SnGeSe₂ (space group Pmn2₁), I_Se defect (next to 3 Sn), sublattice concentration 1/16 by DFT-r2SCAN (remark: doubtful: it includes the strain energy of another functional's geometry) => energy of substitution 0.83 eV
RuNiGe₄ (space group R3̄m), V_Ru⁰ defect, relative to the pure elements, supercell of 24 atoms by vdW-DF-C09 (remark: doubtful: it includes the strain energy of another functional's geometry) => formation energy E_f 0.53 eV
PtCo₂Si₆ (space group Immm) by DFT-PBE => near-Fermi-level density of states (DOS, window half-width ≈ 0.2 eV) 0.297 states/eV per atom
FeSi-type CrSi, (001) surface plane, 6.8-Å-thick slab by DFT-r2SCAN (remark: doubtful: it includes the strain energy of another functional's geometry) => specific surface energy 2.22 J m⁻²
GeSiN₂O (space group P2₁), (100) surface plane, 9.7-Å-thick slab by RPBE => EA 3.78 eV
SnGe3O8 (space group C2) by DFT-PBEsol => K_0 14 GPa
Al3PAs2 (space group P3m1), neutral P vacancy (site 1 of 2), 36-atom cell, from the pure elements by MACE-MPA-0 (machine-learned potential) => formation energy E_f 3.67 eV
thortveitite-type Mg₂As₂O₇ by HSE06@PBE => computed minimum direct band gap 4.928 eV
AuSn₂ (space group I4/mmm) by WC => near-Fermi-level density of states (DOS, window half-width ≈ 0.2 eV) 0.344 states/eV per atom
2H-CuInO2 (space group P63/mmc), (11-20) surface, 6.6 Å film by DFT-PBE => EA 4.14 eV
WGeSi (space group Cm) by DFT-PBEsol => formation energy from the elements -0.22 eV/atom
C14 MgZn₂ by DFT-r2SCAN => near-Fermi-level density of states (DOS, window half-width ≈ 0.4 eV) 0.228 states/eV per atom
HfGeO4 (space group I41/a), neutral Hf-on-Ge antisite, 24-atom cell by DFT-PBE => mean radial shift ⟨Δr⟩ of the defect's first neighbours (negative if inward) 0.172 Å, maximum change in position of a host atom 0.177 Å
LiGd3Ag4 (space group Im-3m) by PET-OMat-S (machine-learned potential) => K_0 52 GPa
LaSbTe (space group P4/nmm) by SevenNet-0 (machine-learned potential) => atomic volume 31.6 Å^3/atom
ZrTiO₄ (space group Pmc2₁) by MACE-MPA-0+D3(BJ) (machine-learned potential) => atomic volume 18.4 Å^3/atom
TaNbAs2O10 (space group Pmc21) by SevenNet-0+D3(BJ) (machine-learned potential) => formation energy from the elements -1.96 eV/atom
AlN, (110) film, slab thickness of about 9 Å by DFT-PBE => EA 3.48 eV
Sn4S5Se3 (space group Cm) by PBE+D3(BJ) => average spacing between neighboring layers 5.911 Å
GeSi5N8 (space group I-4), Bi substituting for Si (site 2 of 2), 1 in 20 by DFT-r2SCAN (remark: doubtful: it includes the strain energy of another functional's geometry) => energy of substitution 6.90 eV
AlBN₂ (space group Cm), (010) surface plane, 8.2-Å-thick slab by HSE06@PBE => computed energy band gap 3.23 eV
Li₂RhGa (space group F4̄3m), Pd_Rh defect, sublattice concentration 1/8 by DFT-PBEsol => near-Fermi-level density of states (DOS, window half-width ≈ 0.4 eV) 0.344 states/eV per atom
Pb₃Sn₃S₅Se (space group Cm), Li_Sn defect (next to 4 S and 2 Se), 16.7% Li doping by DFT-r2SCAN => computed max. energy gap near E_F 0.215 eV, computed energy of the lowest unoccupied state relative to the highest occupied state 0.000 eV
ZrSnS₄ (space group Imma), (110) surface plane, 5.1-Å-thick slab by DFT (LDA) => EA 5.28 eV